1. wurtzite AlN in P63mc, Sc on Al's site next to a vacancy of N, charge -1, spin 1, about Cs symmetry, nucleus: Al with 4 N at 1.89 to 1.90 Å, 4.84 Å from the atom with the most spin: HSE06 ²⁷Al CQ 1.75 MHz, η_EFG 0.04, net spin within the atom's Voronoi cell 0.008 electrons, l = 0 projected spin population in the atom's PAW sphere 0.002 electrons, p-projected spin magnetization within the atom's PAW sphere 0.003 electrons, atomic d spin population ρd (PAW sphere) 0.001 electrons